Calculated properties

With r2SCAN, we obtain for orthorhombic Cu2 V1 (space group #71) a DOS within ~0.2 eV of E_F of 0.631 states/eV per atom and an average electron speed at the Fermi level of 2.735 10⁵ m/s.
Calculations on YGaCu2O2Se2 (space group P4mm) with HSE06 yield a DOS within ~0.2 eV of E_F of 0.130 states/eV per atom.
With WC, we obtain for trigonal Mg2 Sn1 Y3 (space group #164) a DOS within ~0.2 eV of E_F of 0.741 states/eV per atom.
Calculations on tetragonal Ag1 Hf1 W1 (space group #129) with r2SCAN yield a DOS within ~0.2 eV of E_F of 0.428 states/eV per atom.
Calculations on Fe5Zn4Si (space group P4/mmm) with BEEF-vdW yield a DOS within ~0.2 eV of E_F of 0.784 states/eV per atom, a spin polarization near E_F of -64.56 % and a highest spin moment of any atom of 2.364 μB.
Calculations on tetragonal Fe2 Mn2 Ni3 Pt1 (space group #107) with WC yield a DOS within ~0.2 eV of E_F of 1.113 states/eV per atom, a spin polarization near E_F of 25.66 % and a highest spin moment of any atom of 2.662 μB.
Calculations on monoclinic Ni2 Pd2 W1 (space group #12) with r2SCAN yield a DOS within ~0.2 eV of E_F of 0.755 states/eV per atom.
Calculations on orthorhombic Al4 As1 N2 Sb1 (space group #25) with LDA yield a DOS within ~0.2 eV of E_F of 0.219 states/eV per atom.